DFT results

| formula | symmetry | method | magnetic moment per atom [μB per atom] |
|---|---|---|---|
| Hg₅Ti₂C | P-3m1, no. 164 | DFT (r2SCAN) | 0.00 |